Calculated properties

When the etch step *Cu + *I → CuI(g) (the Cu is an adatom, and takes I from the terrace) on I-covered Cu(100) (1.0 I atoms per nm² on the terrace) (1.01 nm² supercell) is calculated with r2SCAN+rVV10, the Cu-I separation at the saddle point (bond formed in the reaction) is 2.88 Å, the length of the shortest of 3 scissile Cu-I bonds in the transition-state geometry is 2.61 Å, the Cu–I separation at the saddle point (longest of 3 bonds broken in the reaction) is 3.97 Å and the lower bound on the imaginary-mode wavenumber of the transition state is 32 cm-1.